crystal; space group; system; theory; remark; result
HfCoSi; P4/nmm; Cu_Co defect, 1 out of 8; TM; doubtful: it includes the strain energy of another functional's geometry; ΔE_sub 0.96 eV
LiLuNiSn; F-43m; -; PBEsol; -; "calculated largest gap near EF 0.439 eV; calculated HOMO-LUMO gap 0.439 eV"
Mg3Cd2Zn2O7; Cm; Vac_Zn (q = 0) defect (site 1 of 2), 42-atom simulation cell, with respect to the elemental phases; PBEsol; -; defect formation energy 5.98 eV
Ta2Nb3Au; Cmmm; -; HSE06; -; calculated energy band gap 0.00 eV
W3Si4; I4/mmm; Zn_Si defect (10-fold site), 12.5% Zn doping; rev-vdW-DF2; -; D(E) averaged from about 0.4 eV below to about 0.4 eV above EF 0.295 states/eV per atom
KRhSe2; R3m; Mn substituting for Rh, 14.3% Mn; HSE06; -; "calculated largest gap near EF 0.923 eV; calculated HOMO-LUMO gap 0.418 eV; total spin magnetic moment of the cell 4 Bohr magnetons; maximum site-projected spin moment 4.181 Bohr magnetons"
InGaAlAs3; P3m1; Sn_As defect (next to 1 Al and 3 Ga), 1 out of 12; r²SCAN; -; ΔE_sub 1.79 eV
Sc3AsTe2; C2/c; (010) surface, 6.0 Å film; r²SCAN; -; surface energy σ 1.17 J m⁻²
BaNiGe; -; (001) film, about 8 Å thick, orientation given in the ordered crystal's axes, with tin in place of the outermost germanium; HISS; -; workfunction 4.32 eV
InAlGaBP4; Pm; -; LDA; -; V/N 18.8 Å^3/atom
(11-20) HfZrSbAs surface; P-3m1; 7.7 Å slab; rev-vdW-DF2; -; workfunction 4.27 eV
InBiSe2; R3m; -; r²SCAN; -; "calculated largest gap near EF 0.726 eV; calculated HOMO-LUMO gap 0.726 eV"